| Crystal | Case | Functional | Remark | Result |
|---|---|---|---|---|
| In + Au system (two neutral atoms in free space) | lowest-energy state found, classical scattering from the repulsive branch, as a function of c.m. collision energy | scalar-relativistic MP2 | not checked against measurements | elastic momentum-transfer cross section Qm at 100 eV 5.76 Å²; elastic momentum-transfer cross section Qm at 300 eV 3.79 Å² |
| K + Br system (two neutral atoms in free space) | lowest-energy state found, classical scattering from the repulsive branch, as a function of c.m. collision energy | scalar-relativistic r2SCAN | not checked against measurements | elastic momentum-transfer cross section Qm at 100 eV 4.23 Å²; elastic momentum-transfer cross section Qm at 300 eV 2.44 Å²; elastic momentum-transfer cross section Qm at 1000 eV 1.17 Å²; elastic momentum-transfer cross section Qm at 3000 eV 0.566 Å² |
| S + Lu system (two neutral atoms in free space) | lowest-energy state found, classical scattering from the repulsive branch, as a function of c.m. collision energy | scalar-relativistic r2SCAN | not checked against measurements | elastic momentum-transfer cross section Qm at 100 eV 3.99 Å²; elastic momentum-transfer cross section Qm at 300 eV 2.46 Å²; elastic momentum-transfer cross section Qm at 1000 eV 1.29 Å²; elastic momentum-transfer cross section Qm at 3000 eV 0.668 Å² |
| Ti + Hg system (two neutral atoms in free space) | lowest-energy state found, classical scattering from the repulsive branch, as a function of c.m. collision energy | scalar-relativistic CCSD(T) | not checked against measurements | elastic momentum-transfer cross section Qm at 100 eV 4.65 Å² |
| N + W system (two neutral atoms in free space) | lowest-energy state found, classical scattering from the repulsive branch, as a function of c.m. collision energy | scalar-relativistic CCSD(T) | not checked against measurements; less sure, as one determinant describes the pair poorly | elastic momentum-transfer cross section Qm at 300 eV 1.66 Å²; elastic momentum-transfer cross section Qm at 1000 eV 0.855 Å²; elastic momentum-transfer cross section Qm at 3000 eV 0.409 Å² |
| Br + Ag system (two neutral atoms in free space) | lowest-energy state found, classical scattering from the repulsive branch, as a function of c.m. collision energy | scalar-relativistic LDA | not checked against measurements | elastic momentum-transfer cross section Qm at 100 eV 4.52 Å²; elastic momentum-transfer cross section Qm at 300 eV 2.96 Å²; elastic momentum-transfer cross section Qm at 1000 eV 1.67 Å²; elastic momentum-transfer cross section Qm at 3000 eV 0.873 Å² |
| Na + Mo system (two neutral atoms in free space) | lowest-energy state found, classical scattering from the repulsive branch, as a function of c.m. collision energy | scalar-relativistic MP2 | not checked against measurements; less sure, as one determinant describes the pair poorly | elastic momentum-transfer cross section Qm at 100 eV 3.47 Å²; elastic momentum-transfer cross section Qm at 300 eV 1.92 Å²; elastic momentum-transfer cross section Qm at 1000 eV 0.953 Å²; elastic momentum-transfer cross section Qm at 3000 eV 0.447 Å² |
| H + Mg system (two neutral atoms in free space) | lowest-energy state found, classical scattering from the repulsive branch, as a function of c.m. collision energy | scalar-relativistic ωB97M-V | not checked against measurements | elastic momentum-transfer cross section Qm at 100 eV 0.562 Å²; elastic momentum-transfer cross section Qm at 300 eV 0.205 Å²; elastic momentum-transfer cross section Qm at 1000 eV 0.0579 Å² |
| Co + W system (two neutral atoms in free space) | lowest-energy state found, classical scattering from the repulsive branch, as a function of c.m. collision energy | scalar-relativistic ωB97M-V | not checked against measurements | elastic momentum-transfer cross section Qm at 100 eV 3.89 Å²; elastic momentum-transfer cross section Qm at 300 eV 2.60 Å²; elastic momentum-transfer cross section Qm at 1000 eV 1.54 Å²; elastic momentum-transfer cross section Qm at 3000 eV 0.867 Å² |
| W + Au system (two neutral atoms in free space) | lowest-energy state found, classical scattering from the repulsive branch, as a function of c.m. collision energy | scalar-relativistic PBE0 | not checked against measurements | elastic momentum-transfer cross section Qm at 100 eV 5.49 Å²; elastic momentum-transfer cross section Qm at 300 eV 3.68 Å²; elastic momentum-transfer cross section Qm at 1000 eV 2.22 Å²; elastic momentum-transfer cross section Qm at 3000 eV 1.31 Å² |
| an isolated pair of neutral Ru and Re atoms | lowest electronic state found, classical scattering by the repulsive part of the potential, by centre-of-mass energy | scalar-relativistic r2SCAN | not checked against measurements | elastic momentum-transfer cross section Qm at 100 eV 4.72 Å²; elastic momentum-transfer cross section Qm at 300 eV 3.25 Å²; elastic momentum-transfer cross section Qm at 1000 eV 1.96 Å²; elastic momentum-transfer cross section Qm at 3000 eV 1.11 Å² |
| He + Ba system (two neutral atoms in free space) | lowest-energy state found, classical scattering from the repulsive branch, as a function of c.m. collision energy | scalar-relativistic ωB97M-V | not checked against measurements | elastic momentum-transfer cross section Qm at 100 eV 2.05 Å²; elastic momentum-transfer cross section Qm at 300 eV 1.01 Å²; elastic momentum-transfer cross section Qm at 1000 eV 0.394 Å²; elastic momentum-transfer cross section Qm at 3000 eV 0.147 Å² |
| Ca + Tc system (two neutral atoms in free space) | lowest-energy state found, classical scattering from the repulsive branch, as a function of c.m. collision energy | scalar-relativistic MP2 | not checked against measurements; less sure, as one determinant describes the pair poorly; far from CCSD(T), as second order isn't enough | elastic momentum-transfer cross section Qm at 100 eV 3.83 Å²; elastic momentum-transfer cross section Qm at 300 eV 2.41 Å²; elastic momentum-transfer cross section Qm at 1000 eV 1.31 Å²; elastic momentum-transfer cross section Qm at 3000 eV 0.647 Å² |
| He + Co system (two neutral atoms in free space) | lowest-energy state found, classical scattering from the repulsive branch, as a function of c.m. collision energy | scalar-relativistic LDA | not checked against measurements | elastic momentum-transfer cross section Qm at 100 eV 1.11 Å²; elastic momentum-transfer cross section Qm at 300 eV 0.547 Å²; elastic momentum-transfer cross section Qm at 1000 eV 0.221 Å²; elastic momentum-transfer cross section Qm at 3000 eV 0.0776 Å² |
| O + Zr system (two neutral atoms in free space) | lowest-energy state found, classical scattering from the repulsive branch, as a function of c.m. collision energy | scalar-relativistic CCSD(T) | not checked against measurements | elastic momentum-transfer cross section Qm at 100 eV 2.54 Å² |
| an isolated pair of neutral Zn and Te atoms | lowest electronic state found, classical scattering by the repulsive part of the potential, by centre-of-mass energy | scalar-relativistic MP2 | not checked against measurements | elastic momentum-transfer cross section Qm at 100 eV 4.39 Å²; elastic momentum-transfer cross section Qm at 300 eV 2.85 Å² |
| an isolated pair of neutral V and Pb atoms | lowest electronic state found, classical scattering by the repulsive part of the potential, by centre-of-mass energy | scalar-relativistic PBE0 | not checked against measurements | elastic momentum-transfer cross section Qm at 100 eV 4.92 Å²; elastic momentum-transfer cross section Qm at 300 eV 3.02 Å²; elastic momentum-transfer cross section Qm at 1000 eV 1.64 Å²; elastic momentum-transfer cross section Qm at 3000 eV 0.882 Å² |
| Se + Mo system (two neutral atoms in free space) | lowest-energy state found, classical scattering from the repulsive branch, as a function of c.m. collision energy | scalar-relativistic PBE0 | not checked against measurements | elastic momentum-transfer cross section Qm at 100 eV 4.59 Å²; elastic momentum-transfer cross section Qm at 300 eV 2.88 Å²; elastic momentum-transfer cross section Qm at 1000 eV 1.53 Å²; elastic momentum-transfer cross section Qm at 3000 eV 0.815 Å² |
| an isolated pair of neutral Ba and La atoms | lowest electronic state found, classical scattering by the repulsive part of the potential, by centre-of-mass energy | scalar-relativistic MP2 | not checked against measurements | elastic momentum-transfer cross section Qm at 100 eV 6.85 Å²; elastic momentum-transfer cross section Qm at 300 eV 4.16 Å² |
| pair of neutral Au atoms in vacuum | lowest-energy state found, classical scattering from the repulsive branch, as a function of c.m. collision energy | scalar-relativistic ωB97M-V | not checked against measurements | elastic momentum-transfer cross section Qm at 100 eV 5.97 Å²; elastic momentum-transfer cross section Qm at 300 eV 3.97 Å²; elastic momentum-transfer cross section Qm at 1000 eV 2.34 Å²; elastic momentum-transfer cross section Qm at 3000 eV 1.36 Å² |
| Hf + Ta system (two neutral atoms in free space) | lowest-energy state found, classical scattering from the repulsive branch, as a function of c.m. collision energy | scalar-relativistic PBE0 | not checked against measurements | elastic momentum-transfer cross section Qm at 100 eV 5.00 Å²; elastic momentum-transfer cross section Qm at 300 eV 3.39 Å²; elastic momentum-transfer cross section Qm at 1000 eV 2.07 Å²; elastic momentum-transfer cross section Qm at 3000 eV 1.24 Å² |
| an isolated pair of neutral Sb and Pb atoms | lowest electronic state found, classical scattering by the repulsive part of the potential, by centre-of-mass energy | scalar-relativistic LDA | not checked against measurements | elastic momentum-transfer cross section Qm at 100 eV 5.90 Å²; elastic momentum-transfer cross section Qm at 300 eV 3.94 Å²; elastic momentum-transfer cross section Qm at 1000 eV 2.31 Å²; elastic momentum-transfer cross section Qm at 3000 eV 1.29 Å² |
| Be + K system (two neutral atoms in free space) | lowest-energy state found, classical scattering from the repulsive branch, as a function of c.m. collision energy | scalar-relativistic ωB97M-V | not checked against measurements | elastic momentum-transfer cross section Qm at 100 eV 2.00 Å²; elastic momentum-transfer cross section Qm at 300 eV 0.920 Å²; elastic momentum-transfer cross section Qm at 1000 eV 0.349 Å²; elastic momentum-transfer cross section Qm at 3000 eV 0.123 Å² |
| Li + Sc system (two neutral atoms in free space) | lowest-energy state found, classical scattering from the repulsive branch, as a function of c.m. collision energy | scalar-relativistic CCSD(T) | not checked against measurements | elastic momentum-transfer cross section Qm at 100 eV 1.66 Å²; elastic momentum-transfer cross section Qm at 300 eV 0.760 Å²; elastic momentum-transfer cross section Qm at 1000 eV 0.292 Å²; elastic momentum-transfer cross section Qm at 3000 eV 0.0999 Å² |